Task: estimate the LAK on r²SCAN geometries result for a Zn atom (bonded to 3 O and 1 H; to 4 O without the defect; 2.21 Å from the defect) at interstitial H (charge -1; as H on metal; nearest metals Ga at 1.6 Å, Zn at 2.2 Å, Zn at 2.6 Å, Ga at 3.1 Å and Ga at 3.2 Å) in a-In–Ga–Zn–O with cation ratio In:Ga:Zn = 1:2:1 (remark: such values missed their lab check; a learned potential made the glass; usually not the lowest form at this charge; includes a lasting rearrangement of the glass).
Answer: quadrupole coupling C_Q of ⁶⁷Zn 38.4 MHz

Q: What does LC-ωPBE-D3(BJ)/SMD//B3LYP-D4 give for the aqueous-phase reaction of H$_3$PO$_4$, aided by H$_3$O⁺, with the silicon nitride model compound Si(NH$_2$)(OH)$_2$-NHSiH$_3$ to break the Si–N bond (3 additional explicit water molecules, 1 M preassociated etchant, associative pathway) (remark: this method missed its lab check; the change with temperature is unreliable; probably overstates the barrier, as another protonated group would leave first; ωB97M-V's Si-N barriers are far below those from measured etch rates)?
A: The log10 of the Eyring rate per bond in s⁻¹ (80 °C, 1 mol/L of preassociated etchant) is 9.9 and the log10 of the Eyring rate per bond in s⁻¹ (160 °C, 1 mol/L of preassociated etchant) is 10.5.

Task: estimate the DLPNO-CCSD(T)/CBS//B3LYP-D4 plus ωB97M-V/SMD solvation result for the aqueous oxidation of the Si-H bond of SiH(SiH3)(OH)-H (a cluster model of silicon) by HO2⁻ (3 further explicit waters, etchant at 1 mol/L, multistep oxidation) (remark: this method missed its lab check).
Answer: Gibbs energy barrier at 25 °C (largest rise from the reactants or any minimum reached first) 48.7 kJ/mol and log10 of the Eyring rate per bond in s⁻¹ (25 °C, 1 mol/L of etchant) 4.3

Task: estimate the DFT-PBEsol result for the band of the Si-H stretch of SiH bonded to two Cl and N (one mode per cell) at the reacting site after the step N-H* + SiHCl3 → N-SiHCl2* + HCl on β-Si$_3$N$_4$(0001) with 6.0 NH$_2$/nm² and 6.0 NH/nm² (slab model with a cell area of 1.5 nm²) (remark: the product may have lower forms).
Answer: mean length of the stretching bonds 1.488 Å

Q: What does PBEsol on HSE06 geometries give for a pair made of nitrogen incorporated on the oxygen sublattice and nitrogen incorporated on the oxygen sublattice in theta-alumina (charge +1, spin 1/2, on the O site with 3 Al at a mean 1.79 Å and the O site with 3 Al at a mean 1.79 Å, about C2h symmetry, nucleus: Al with 5 O at 1.85 to 2.00 Å and 1 N at 2.04 Å, 2.04 Å from the atom with the most spin, mean of 2 alike) (remark: this charge is never the stable one; the isotropic part lacks core polarization)?
A: The isotropic ²⁷Al hyperfine coupling a is -10.9 MHz and the axial ²⁷Al hyperfine coupling b (A∥ = a + 2b) is 0.47 MHz.

Task: estimate the binary-encounter-Bethe (BEB) theory on G0W0 levels//ωB97X-D3(BJ) result for gaseous Ru(OH)4 (name: tetrahydroxoruthenium) (remark: not checked against measurements).
Answer: total electron-impact ionization cross section at 10 eV 0.0816 Å², total electron-impact ionization cross section at 12 eV 0.465 Å², total electron-impact ionization cross section at 15 eV 1.81 Å², total electron-impact ionization cross section at 20 eV 4.61 Å², total electron-impact ionization cross section at 30 eV 8.70 Å² and total electron-impact ionization cross section at 50 eV 12.5 Å²

Task: estimate the RPBE result for magnesium substituted for tungsten at the (112)[1-10] symmetrical tilt grain boundary in C11b-structured WSi$_2$ (area per solute atom of 0.82 nm²) (remark: not checked against measurements).
Answer: Rice-Wang change in the work of separation per solute atom (negative if embrittling) (solute at its most stable site on either fracture surface) -1.37 eV

Task: estimate the ωB97M-V/SMD//B3LYP-D4 result for the second intermediate in the aqueous cleavage of the Si-Si bond of SiH2-SiH2 in the ring SiH2(SiH2)5 (a cluster model of amorphous silicon) by F⁻ (3 further explicit waters, etchant at 1 mol/L, associative path; at this point: with the bond broken and a new group on the center).
Answer: intrinsic atomic orbital charge on the central Si 0.90 e, intrinsic atomic orbital charge on the leaving Si -0.34 e and Si-F Wiberg bond order (new bond) 0.53

Task: estimate the DFT (r2SCAN) result for a Ga atom (bonded to 4 O; 3.05 Å from the defect) at an O vacancy holding two H (charge 0; as two H on metals; the missing O was bonded to 2 In and 1 Zn; nearest metals Zn at 2.0 Å, In at 2.1 Å, Zn at 2.9 Å, In at 3.1 Å and Zn at 3.4 Å) in amorphous In-Ga-Zn oxide (In:Ga:Zn = 2:1:2) (remark: not checked against measurements; a learned potential made the glass; includes a lasting rearrangement of the glass; with the core hole its sign may differ).
Answer: initial-state Ga 1s binding-energy shift (relative to its element's mean in the defect-free film) 0.09 eV and initial-state Ga 1s binding-energy shift (relative to the same atom without the defect) 0.00 eV

Task: estimate the optB88-vdW//rev-vdW-DF2 result for RuF5 adsorbed on Ru(0001) precovered with 23.6 B per nm² (1.02 nm² cell) (remark: the same calculation in rev-vdW-DF2 missed its lab check on clean surfaces; the surface itself rearranges; the layer rearranges into a higher form than its reference, and a lower one may exist; an adsorbed state may be short-lived; it may split as it lands; the layer has a lower arrangement that the search missed; the search may have missed a lower arrangement of the layer).
Answer: adsorption energy (negative if bound) -5.47 eV and change in adsorption energy from the clean surface (positive if weaker) -0.96 eV

Task: estimate the ωB97M-V/SMD//B3LYP-D4 with 12 explicit outer waters result for [Ce(C$_2$H$_7$O$_7$P$_2$)(H$_2$O)$_6$]²⁺(aq) ⇌ [Ce(C$_2$H$_6$O$_7$P$_2$)(H$_2$O)$_6$]⁺(aq) + H⁺(aq) (ligand, in any protonation state: 1-hydroxyethane-1,1-diphosphonate) (remark: this method missed its lab check; the method's mean absolute error on like measurements is 1.6 log units).
Answer: pKa at 25 °C -2.8 and standard Gibbs energy of reaction at 25 °C -16.1 kJ/mol

Task: estimate the hybrid DFT (HSE06) result for a pair made of an oxygen vacancy and yttrium incorporated on the hafnium sublattice in zircon-type hafnium silicate (ground-state structure at each charge state q) (remark: not checked against measurements).
Answer: change in formation energy at a hydrostatic volume change of -1.5% (charge -1, Fermi level at the valence band top) 95 meV, change in formation energy at a hydrostatic volume change of +1.5% (charge -1, Fermi level at the valence band top) -108 meV, change in formation energy at -2% biaxial strain in the (001) plane (charge -1, Fermi level at the valence band top) 155 meV, change in formation energy at +2% biaxial strain in the (001) plane (charge -1, Fermi level at the valence band top) -217 meV, change in formation energy at -1% strain under uniaxial stress along [100] in the most favourable orientation (charge -1, Fermi level at the valence band top) 23 meV and change in formation energy at +1% strain under uniaxial stress along [100] in the most favourable orientation (charge -1, Fermi level at the valence band top) -62 meV

Q: What does hybrid DFT (HSE06) give for an In atom (bonded to 6 O at 2.14 to 2.37 Å; 2.9 Å from the defect's centre; 2.0 Å into the amorphous In3GaZn2O8 from the interface) at an O vacancy with added H (charge +3; 1.1 Å into the amorphous In3GaZn2O8 from the interface) in a stack of amorphous HfO$_2$ on an amorphous In$_3$GaZn$_2$O$_8$ substrate (remark: one small model of the interface; includes a wider rearrangement of the stack; atoms move off their sites; the passivant doesn't stay bonded at the defect)?
A: The intrinsic-atomic-orbital (IAO) charge of In (ground state) is 1.14 e.

Task: estimate the PBEsol ΔSCF on r²SCAN+rVV10 geometries result for a Cl atom (in CH3AlCl; bonded to Al) of reacted AlMe2Cl (split into CH3AlBrCl (with Br from the slab, with no bond to the surface) and CH3 (on Si)) on Br/Si(100)-(2×1) (1 ML, one Br per dimer atom) (at a coverage of 0.85/nm²) (remark: its lab check passed, but had no case like this; other products may be lower).
Answer: core-level Cl 2p3/2 binding energy (from the vacuum level of the adsorbate-free surface, calibrated to one measured line) 203.99 eV

Q: What does hybrid DFT (HSE06) give for an ordinary Ge–Ge bond with 2 extra F atoms near the GeO$_2$/Ge(001) interface, with the GeO$_2$ nitrided (1.1 Å deep in Ge, measured from interface 2) (remark: one site in one model)?
A: The net spin moment (charge state +1) is 1 μB and the largest Hirshfeld spin of one atom, on Ge (charge state +1) is 0.26 μB.

Task: estimate the LAK on r²SCAN geometries result for an O atom (bonded to 3 Ga; 2.62 Å from the defect) at an O vacancy with one H 2.0 Å away (charge -1; as H on metal; the missing O was bonded to 3 Ga; the metals nearest to the vacant site are Ga at 1.2 Å, Ga at 1.5 Å, Ga at 2.9 Å, Ga at 3.3 Å and Ga at 3.5 Å) in non-crystalline Ga-Zn oxide of metal composition Ga:Zn = 5:1 (remark: such values missed their lab check; a learned potential made the glass; metals trap two of the electrons; includes a lasting rearrangement of the glass).
Answer: quadrupole coupling C_Q of ¹⁷O 4.82 MHz

Task: estimate the rev-vdW-DF2 result for the dissociation of adsorbed HCOOH into adsorbed COOH and H on the Ir(211) surface precovered with 1.6 MeCp ligands per nm² (periodic surface cell of 1.82 square nanometres).
Answer: C-H distance in the transition state (breaking bond) 1.19 Å, magnitude of the transition state's imaginary frequency (rigid slab) 275 cm-1, net Bader charge on the adsorbate in the transition state -0.36 e and zero-point correction to the forward barrier -0.07 eV

Q: What does LAK on r²SCAN geometries give for an In atom (with a share of the trapped electrons; neighbours O at 2.15, 2.22 and 2.33 Å; nearest metal Zn at 3.01 Å; 2.03 Å from the defect) at an O vacancy with one H 4.0 Å away (charge -1; as H on metal; the missing O was bonded to 2 In and 1 Ga; the metals nearest to the vacant site are Zn at 1.7 Å, In at 2.0 Å, In at 2.5 Å, Zn at 3.0 Å and Ga at 3.5 Å) in non-crystalline InGaZnO$_4$ formed by cooling at 270 kelvin per picosecond (remark: such values missed their lab check, which had only other elements; a learned potential made the glass; it may ionize in a larger cell; metals trap two of the electrons, and in HSE06 such forms are almost never as stable as charge +1)?
A: The quadrupole coupling C_Q of ¹¹⁵In is 237 MHz and the field-gradient asymmetry η is 0.72.

Task: estimate the hybrid DFT (HSE06) result for a pair made of a hydrogen interstitial and titanium incorporated on the aluminum sublattice in 2H-aluminum nitride (charge -1, spin 1/2, about Cs symmetry, nucleus: Al with 4 N at 1.85 to 1.91 Å, 3.25 Å from the atom with the most spin, mean of 2 alike) (remark: the isotropic part lacks core polarization).
Answer: isotropic ²⁷Al hyperfine coupling a 2.98 MHz and axial ²⁷Al hyperfine coupling b (A∥ = a + 2b) 0.56 MHz

Q: What does DFT-PBEsol give for Sn substituting for Ru at the Σ3 (112)[1-10] symmetric tilt grain boundary in CsCl-type RuAl (boundary loaded with 1.15 solute atoms per nm²) (remark: not checked against measurements)?
A: The segregation energy from the same sort of site in bulk RuAl (negative if bound) (most stable site) is -0.57 eV.

Q: What does hybrid DFT (HSE06) give for a pair made of tungsten incorporated on the hafnium sublattice and nitrogen incorporated on the oxygen sublattice in ordered Hf$_{0.5}$Zr$_{0.5}$O$_2$ in Pc (polar orthorhombic phase, Hf and Zr in alternate (001) planes, charge -1, spin 1, on the O site with 2 Hf and 2 Zr at a mean 2.19 Å, about C1 symmetry, nucleus: Hf with 7 O at 2.05 to 2.27 Å, 3.53 Å from the atom with the most spin) (remark: hardly checked against measurements for such a metal; the isotropic part lacks core polarization)?
A: The isotropic ¹⁷⁷Hf hyperfine coupling a is 4.76 MHz and the axial ¹⁷⁷Hf hyperfine coupling b (A∥ = a + 2b) is 0.29 MHz.

Q: What does hybrid DFT (HSE06) give for a molybdenum interstitial in α-gallium nitride (charge +3, spin 3/2, about Cs symmetry, nucleus: Ga with 4 N at 1.93 to 2.00 Å, 3.68 Å from the atom with the most spin, mean of 2 alike) (remark: the isotropic part lacks core polarization)?
A: The principal ⁶⁹Ga hyperfine value (smallest in size) is 14.2 MHz, the principal ⁶⁹Ga hyperfine value (middle in size) is 14.2 MHz and the principal ⁶⁹Ga hyperfine value (largest in size) is 18.4 MHz.

Task: estimate the DFT (r2SCAN) result for an O atom (bonded to 2 In and 1 Ga; 2.18 Å from the defect) at an O vacancy with one H 4.3 Å away (charge +1; as H on metal; the missing O was bonded to 1 In and 2 Ga; the metals nearest to the vacant site are Ga at 1.9 Å, In at 2.0 Å, Ga at 2.3 Å, In at 2.9 Å and Ga at 3.5 Å) in non-crystalline In-Ga oxide of metal composition In:Ga = 1:2 (remark: not checked against measurements; a learned potential made the glass; without the cell's charged background, about 0.2 eV higher per unit of positive charge; with the core hole its sign may differ).
Answer: initial-state O 1s binding-energy shift (relative to its element's mean in the defect-free film) 0.12 eV and initial-state O 1s binding-energy shift (relative to the same atom without the defect) 0.45 eV

Q: What does LAK with a full core hole on r²SCAN geometries give for an O atom (neighbours Ga at 1.81 Å (which has 4 O), Ga at 1.84 Å (4 O), Zn at 2.11 Å (4 O); 3.52 Å from the defect) at an O vacancy (charge +2; the missing O was bonded to 2 Ga and 1 Zn; nearest metals Zn at 2.5 Å, Ga at 2.9 Å, Ga at 2.9 Å, Zn at 2.9 Å and Ga at 3.1 Å) in non-crystalline Ga-Zn oxide of metal composition Ga:Zn = 1:1 (broadening = 1 eV, energy calibrated to expt. ZnO peak) (remark: such values missed their lab check; a learned potential made the glass; includes a lasting rearrangement of the glass)?
A: The onset of the O K-edge absorption (where the cross-section reaches 0.25 Mb) is 532.08 eV, the centroid of the O K-edge absorption (over 528 to 548 eV) is 538.46 eV, the peak energy of the O K-edge absorption (1st of 3 peaks) is 534.5 eV, the peak energy of the O K-edge absorption (2nd of 3 peaks) is 538.0 eV and the peak energy of the O K-edge absorption (3rd of 3 peaks) is 541.5 eV.